Calculated properties

* Si-I, Os in an interstitial position (Osᵢ), charge 0, spin 1, about Td symmetry, nucleus: Os with 10 Si at 2.45 to 2.72 Å, part of the defect and with the most spin: HSE06 (remark: transition-metal guests' couplings missed their lab check; much of the isotropic part may be the PAW potential's error; the PAW potential made test molecules' isotropic parts too large; the orbital term is left out, and may be large; the isotropic part lacks core polarization; in a test radical the isotropic part was over 25% off the all-electron value) smallest-magnitude principal value of the ¹⁸⁹Os hyperfine tensor -159 MHz, intermediate-magnitude principal value of the ¹⁸⁹Os hyperfine tensor -159 MHz, ¹⁸⁹Os A-tensor principal component (largest in magnitude) -159 MHz